Compound  Space group  Method  Result
PdSnS4  No. 10  r2SCAN+rVV10  nearest neighbours (Pd–S) 2.41 Å; nearest neighbours (Sn–S) 2.54 Å
Zn(HSO4)2 (zinc bisulfate)  No. 14  DFT-r2SCAN  nearest neighbours (H–O) 0.99 Å; nearest neighbours (S–O) 1.45 Å; nearest neighbours (Zn–O) 2.06 Å
CoNiSi  No. 62  DFT-r2SCAN  nearest neighbours (Co–Si) 2.26 Å; nearest neighbours (Ni–Si) 2.39 Å
Rb7SmFe6O2(PO4)8  No. 2  r2SCAN+U  nearest neighbours (P–O) 1.52 Å; nearest neighbours (Fe–O) 1.90 Å; nearest neighbours (Sm–O) 2.28 Å; nearest neighbours (Rb–O) 2.77 Å
Ag2WO2F4  No. 60  DFT-r2SCAN  nearest neighbours (W–O) 1.75 Å; nearest neighbours (W–F) 1.91 Å; nearest neighbours (Ag–F) 2.35 Å; nearest neighbours (Ag–O) 2.39 Å
La2Cu2Ga  No. 71  DFT-r2SCAN  nearest neighbours (Cu–Ga) 2.59 Å; nearest neighbours (La–Cu) 3.12 Å
RbTl2UTe4  No. 10  r2SCAN+rVV10  nearest neighbours (U–Te) 3.01 Å; nearest neighbours (Tl–Te) 3.19 Å; nearest neighbours (Rb–Te) 3.50 Å
Sr3LaMn2Ti2O12  No. 1  r2SCAN+U  nearest neighbours (Ti–O) 1.88 Å; nearest neighbours (Mn–O) 1.89 Å; nearest neighbours (La–O) 2.51 Å; nearest neighbours (Sr–O) 2.58 Å
LiPaO3  No. 62  DFT-r2SCAN  nearest neighbours (Li–O) 2.00 Å; nearest neighbours (Pa–O) 2.16 Å
Fe6NiRh5  Immm  DFT-r2SCAN  nearest neighbours (Fe–Ni) 2.53 Å; nearest neighbours (Fe–Rh) 2.55 Å
ErAcPdSe3  No. 11  r2SCAN+rVV10  nearest neighbours (Pd–Se) 2.55 Å; nearest neighbours (Er–Se) 2.75 Å; nearest neighbours (Ac–Se) 3.09 Å
Y2O2(SO4) (yttrium oxysulphate)  No. 121  DFT-r2SCAN  nearest neighbours (S–O) 1.47 Å; nearest neighbours (Y–O) 2.26 Å
Ca2GeSi  No. 38  DFT-r2SCAN  nearest neighbours (Ge–Si) 2.51 Å; nearest neighbours (Ca–Si) 3.09 Å; nearest neighbours (Ca–Ge) 3.10 Å
NaUPd6  No. 123  DFT-r2SCAN  nearest neighbours (Pd–Pd) 2.84 Å; nearest neighbours (U–Pd) 2.84 Å; nearest neighbours (Na–Pd) 2.86 Å
MnRh5S  No. 123  DFT-r2SCAN  nearest neighbours (Rh–S) 2.37 Å; nearest neighbours (Mn–Rh) 2.71 Å; nearest neighbours (Rh–Rh) 2.71 Å
Zr4RuPd  No. 123  DFT-r2SCAN  nearest neighbours (Zr–Ru) 2.83 Å; nearest neighbours (Zr–Pd) 2.89 Å